Mo(110), with half a layer of O in threefold hollows (2×1), band of the symmetric Si-C stretch of CH3 bonded to Si (one mode per cell) at the reacting site after the step SiMe3(NMe2) → SiMe3* + NMe2*, 1.1 nm² cell
functional: r2SCAN+rVV10
remark: the product may have lower forms
mean length of the bonds involved in the stretch: 1.861 Å
axial component of the bond's Cartesian interatomic force constant: 15.0 eV/Å²

α-cristobalite SiO2(101) with a single-silanol density of 4.9 nm⁻², band of the Ga-O stretch of O bonded to Ga and Hf (mixed with the bend of OH bonded to Hf; the lower in wavenumber of 2 such; 2 modes per cell) at the reacting site after the step Hf-O-H* + GaMe3 → Hf-O-GaMe2* + CH4 (earlier: HfCl4 binds at O-H and loses Cl as HCl, then H2O replaces the grafted group's Cl with OH, releasing HCl (three times)), slab model with a cell area of 1.6 nm²
functional: r2SCAN+rVV10
remark: the product may have lower forms
mean length of the bonds involved in the stretch: 1.917 Å
axial component of the bond's Cartesian interatomic force constant: 8.7 eV/Å²

β-Si3N4(0001) with NH2 and NH coverages of 6.0 and 6.0 nm⁻², band of the antisymmetric N-H stretch of NH2 bonded to Hf (the lower in wavenumber of 2 such; one mode per cell) at the reacting site after the step N-H* + N-Hf(NH2)3* → (N)2Hf(NH2)2* + NH3 (earlier: HfCl4 binds at N-H and loses Cl as HCl, then NH3 replaces the grafted group's Cl with NH2, releasing HCl (three times)), slab model with a cell area of 1.5 nm²
functional: rev-vdW-DF2
remark: the product may have lower forms
mean length of the bonds involved in the stretch: 1.025 Å

bare (10-10) facet of GaN, band of the antisymmetric Ga-N stretch of N bonded to three Ga and Hf (the 3rd highest in wavenumber of 3 such; one mode per cell) at the reacting site after the step HfCl4 → HfCl3* + Cl*, slab model with a cell area of 1.0 nm²
functional: GGA-PBEsol
remark: the product may have lower forms
mean length of the bonds involved in the stretch: 1.996 Å

clean (111) surface of iridium, band of the C-C stretch of CH bonded to two C and Ru (mixed with the bend of CH bonded to two C and Ru; the lower in wavenumber of 2 such; 5 modes per cell) at the reacting site after the step Ru(EtCp)2 → C14H17Ru* + H* (Ru(EtCp)2 dissociates at a C-H bond of an ethyl's CH3), slab model with a cell area of 1.0 nm²
functional: rev-vdW-DF2
remark: the product may have lower forms
mean length of the bonds involved in the stretch: 1.435 Å

Ge(110) covered with hydrogen except at the reacting site, band of the Ge-H stretch of GeH bonded to three Ge (one mode per cell) beside the reacting site before the step AsH3(g) → AsH2* + H* (at two bonded surface atoms (bare Ge and bare Ge)), slab model with a cell area of 1.4 nm²
functional: rev-vdW-DF2
mean length of the bonds involved in the stretch: 1.566 Å

Si(110) covered with hydrogen except at the reacting site, band of the symmetric Ga-C stretch of CH3 bonded to Ga (one mode per cell) at the reacting site after the step Ga(CH3)3(g) → Ga(CH3)2* + CH3* (at two bonded surface atoms (bare Si and bare Si)), slab model with a cell area of 1.3 nm²
functional: GGA-PBEsol
remark: the product may have lower forms
mean length of the bonds involved in the stretch: 1.963 Å

clean (0001) surface of ruthenium, band of the Ru-F stretch of F bonded to Mo and Ru (mixed with the antisymmetric Mo-F stretch of F bonded to Mo and Ru; 3 modes per cell) at the reacting site after the step MoF6 → MoF5* + F*, slab model with a cell area of 1.0 nm²
functional: GGA-PBEsol
remark: the product may have lower forms
mean length of the bonds involved in the stretch: 2.155 Å

otherwise clean Si0.75Ge0.25(001)-2×1, band of the Si-H stretch of SiH bonded to Ge and two Si (one mode per cell) at the reacting site before the step H* + H* → H2(g) (at the two atoms of one dimer (Si-H and Si-H)), 2.4 nm² cell
functional: GGA-PBEsol
mean length of the bonds involved in the stretch: 1.507 Å

bare hexagonal La2O3(0001), band of the antisymmetric Mo-O stretch of O bonded to La and Mo (2 modes per cell) at the reacting site after the step MoO2Cl2 → MoO2Cl* + Cl*, 1.2 nm² cell
functional: GGA-PBEsol
remark: the product may have lower forms
mean length of the bonds involved in the stretch: 1.770 Å

hydroxylated (010) surface of β-Ga2O3 with terminal and bridging OH densities of 5.8 and 5.8 nm⁻² respectively, band of the antisymmetric Ga-O stretch of OH bonded to two Ga (mixed with the Ga-O stretch of OH bonded to Ga; 8 modes per cell), slab model with a cell area of 1.4 nm²
functional: r2SCAN+rVV10
mean length of the bonds involved in the stretch: 1.892 Å

hydroxylated (-111) face of monoclinic-phase HfO2 with singly coordinated OH at 2.3 nm⁻² and bridging OH at 2.3 nm⁻², band of the O-H stretch of OH bonded to Hf (one mode per cell) at the reacting site before the step O-H* + Ru(EtCp)(dmpd) → O-Ru(EtCp)* + Hdmpd (dmpd = 2,4-dimethylpentadienyl), slab model with a cell area of 1.3 nm²
functional: rev-vdW-DF2
mean length of the bonds involved in the stretch: 0.972 Å

AlN(10-10), with one OH on each top Al and one H on each top N, band of the Al-O stretch of OH bonded to Al and Hf (one mode per cell) at the reacting site after the step O-H* + HfCl4 → O-HfCl3* + HCl, 0.9 nm² cell
functional: HSE06-D3(BJ)
remark: the product may have lower forms
mean length of the bonds involved in the stretch: 1.771 Å

hydroxylated α-Al2O3(0001) surface with 15.3 bridging OH groups per nm², band of the antisymmetric C-H stretch of CH3 bonded to Si (6 modes per cell) at the reacting site before the step O-SiMe3* + Al2Me6 → O-Al2Me5* + SiMe4 (earlier: SiMe3(NMe2) binds at O-H and loses NMe2 as HNMe2), slab model with a cell area of 1.4 nm²
functional: GGA-PBEsol
mean length of the bonds involved in the stretch: 1.105 Å

bare TiN(100), band of the symmetric Si-C stretch of CH3 bonded to Si (one mode per cell) at the reacting site after the step SiMe3Cl → SiMe3* + Cl*, 1.2 nm² cell
functional: GGA-PBEsol
remark: the product may have lower forms
mean length of the bonds involved in the stretch: 1.889 Å

amorphous InGaZnO4 with 6.9 OH/nm², band of the O-H stretch of OH bonded to two Zn (one mode per cell) at the reacting site after the step O-H* + O-AlMe2* → (O)2AlMe* + CH4 (earlier: AlMe3 monomer binds at O-H and loses Me as CH4), slab model with a cell area of 1.2 nm²
functional: GGA-PBEsol
remark: one small patch, and a learned potential made the glass; another conformer than in r2SCAN+rVV10; the product may have lower forms
mean length of the bonds involved in the stretch: 0.978 Å